Calculated properties

Ge2S3Se (R-3m) was studied in DFT-LDA (remark: doubtful: differences from other cells or methods may come from unequal k-meshes, smearings or other settings), where its shear modulus (VRH average) equals 28.63 GPa, its aggregate Young's modulus Y (VRH) equals 73.62 GPa, its elastic stiffness coefficient c11 equals 96.21 GPa, its elastic stiffness coefficient c12 equals 36.77 GPa, its elastic stiffness coefficient c13 equals 33.15 GPa and its elastic stiffness coefficient c33 equals 117.9 GPa.

Within MACE-MPA-0 (machine-learned potential), PdAuSn8 (C222) is found to have a shear modulus (VRH average) of 9.87 GPa, an aggregate Young's modulus Y (VRH) of 27.86 GPa, a Voigt-Reuss-Hill Poisson ratio ν_VRH of 0.411, an isotropic aggregate VP of 2.824 km s⁻¹, a transverse elastic wave velocity in the polycrystal of 1.098 km s⁻¹ and a ΘD (elastic) of 126.1 K.

Within SevenNet-0 (machine-learned potential), HfTi2VO8 (Cm) is found to have a shear modulus (VRH average) of 48.20 GPa, an aggregate Young's modulus Y (VRH) of 131.1 GPa, a max. Γ phonon freq. (computed cell) of 812.3 cm-1, an excess enthalpy over a mechanical mixture of Cm Ti3VO8 and Cm Hf3VO8 of 6.617 meV per atom, a Voigt-Reuss-Hill Poisson ratio ν_VRH of 0.359 and an isotropic aggregate VP of 6.720 km s⁻¹.

Within PET-OMat-S (machine-learned potential), Cs4I3Br (Pm-3m) is found to have a shear modulus (VRH average) of 4.11 GPa, an aggregate Young's modulus Y (VRH) of 10.71 GPa, an excess enthalpy over a mechanical mixture of Fm-3m CsI and Fm-3m CsBr of 9.126 meV per atom, a Voigt-Reuss-Hill Poisson ratio ν_VRH of 0.303, an isotropic aggregate VP of 2.033 km s⁻¹ and a transverse elastic wave velocity in the polycrystal of 1.080 km s⁻¹.

HfTi2N3 (P-3m1) was studied in PET-MAD-S 1.6 (machine-learned potential), where its shear modulus (VRH average) equals 147.1 GPa, its aggregate Young's modulus Y (VRH) equals 367.6 GPa, its elastic stiffness coefficient c11 equals 425.3 GPa, its elastic stiffness coefficient c12 equals 133.3 GPa, its elastic stiffness coefficient c13 equals 172.8 GPa and its elastic stiffness coefficient c33 equals 397.4 GPa.

Within PET-OMat-S (machine-learned potential), Fe2SeTe (P-6m2) is found to have a shear modulus (VRH average) of 16.45 GPa, an aggregate Young's modulus Y (VRH) of 45.22 GPa, an elastic stiffness coefficient c11 of 110.8 GPa, an elastic stiffness coefficient c12 of 76.02 GPa, an elastic stiffness coefficient c13 of 39.93 GPa and an elastic stiffness coefficient c33 of 60.04 GPa.

Within PET-MAD-S 1.6 (machine-learned potential), Ba4Mg2In2Si3Ge (Fmm2) is found to have a shear modulus (VRH average) of 29.41 GPa, an aggregate Young's modulus Y (VRH) of 70.76 GPa, a max. Γ phonon freq. (computed cell) of 353.7 cm-1 and an excess enthalpy over a mechanical mixture of Pmm2 Ba2MgInGe2 and Pmm2 Ba2MgInSi2 of 1.054 meV per atom.

Within GGA-PBE, Mg3ZnO4 (Pm-3m) is found to have a shear modulus (VRH average) of 103.3 GPa, an aggregate Young's modulus Y (VRH) of 253.8 GPa, an excess enthalpy over a mechanical mixture of Fm-3m MgO and Fm-3m ZnO of -3.771 meV per atom, a Voigt-Reuss-Hill Poisson ratio ν_VRH of 0.228, an isotropic aggregate VP of 8.254 km s⁻¹ and a transverse elastic wave velocity in the polycrystal of 4.899 km s⁻¹.

In9Al2GaTe3Se9 (P31m) was studied in PET-OMAD-S+D3(BJ) (machine-learned potential), where its shear modulus (VRH average) equals 17.06 GPa, its aggregate Young's modulus Y (VRH) equals 43.90 GPa, its max. Γ phonon freq. (computed cell) equals 360.6 cm-1 and its excess enthalpy over a mechanical mixture of P3m1 In3GaTeSe3 and P3m1 In3AlTeSe3 equals -0.143 meV per atom.

Measurements on Al2O3 (R-3c) find a shear modulus of 163 GPa (trigonal, polycrystal, 293 K), a Young's modulus of 380 GPa (corundum, synthetic), a C11 of 495 GPa (sapphire (corundum), 298 K), a C12 of 163 GPa (corundum, single crystal, adiabatic), a C13 of 114 GPa (sapphire, single crystal) and a C33 of 503.3 GPa (sapphire, single crystal). α-alumina was studied in MACE-MPA-0 (machine-learned potential), where its shear modulus (VRH average) equals 143.8 GPa, its aggregate Young's modulus Y (VRH) equals 357.5 GPa, its elastic stiffness coefficient c11 equals 446.9 GPa, its elastic stiffness coefficient c12 equals 154.6 GPa, its elastic stiffness coefficient c13 equals 112.4 GPa and its elastic stiffness coefficient c33 equals 437.3 GPa.

Within PET-OMAD-S+D3(BJ) (machine-learned potential), BiSbSeTe2 (Pm) is found to have a shear modulus (VRH average) of 20.35 GPa, an aggregate Young's modulus Y (VRH) of 52.89 GPa and a Voigt-Reuss-Hill Poisson ratio ν_VRH of 0.300.

AlInN2 (P-4m2) was studied in optB88-vdW, where its shear modulus (VRH average) equals 74.01 GPa, its aggregate Young's modulus Y (VRH) equals 190.4 GPa, its excess enthalpy over a mechanical mixture of F-43m AlN and F-43m InN equals 67.48 meV per atom, its Voigt-Reuss-Hill Poisson ratio ν_VRH equals 0.286, its isotropic aggregate VP equals 6.822 km s⁻¹ and its transverse elastic wave velocity in the polycrystal equals 3.732 km s⁻¹.

HfTiN2 (Pmmn) was studied in MACE-MPA-0 (machine-learned potential), where its shear modulus (VRH average) equals 134.9 GPa, its aggregate Young's modulus Y (VRH) equals 345.1 GPa, its Voigt-Reuss-Hill Poisson ratio ν_VRH equals 0.279, its isotropic aggregate VP equals 6.687 km s⁻¹, its transverse elastic wave velocity in the polycrystal equals 3.703 km s⁻¹ and its ΘD (elastic) equals 556.8 K.

Si5GeN8 (Pm) was studied in GGA-PBE, where its shear modulus (VRH average) equals 111.1 GPa, its aggregate Young's modulus Y (VRH) equals 285.8 GPa and its excess enthalpy over a mechanical mixture of P63/m Ge3N4 and P63/m Si3N4 equals 11.16 meV per atom.

Within EAM (force field), L12 PtNi3 (Pm-3m) is found to have a shear modulus (VRH average) of 70.12 GPa, an aggregate Young's modulus Y (VRH) of 189.4 GPa, an elastic stiffness coefficient c11 of 263.0 GPa, an elastic stiffness coefficient c12 of 185.1 GPa, an elastic stiffness coefficient c44 of 103.9 GPa and a Voigt-Reuss-Hill Poisson ratio ν_VRH of 0.350.

Within r2SCAN+D3(BJ), As3P (R-3m) is found to have a shear modulus (VRH average) of 31.07 GPa, an aggregate Young's modulus Y (VRH) of 75.65 GPa, an elastic stiffness coefficient c11 of 141.1 GPa, an elastic stiffness coefficient c12 of 46.89 GPa, an elastic stiffness coefficient c13 of 34.15 GPa and an elastic stiffness coefficient c33 of 29.48 GPa.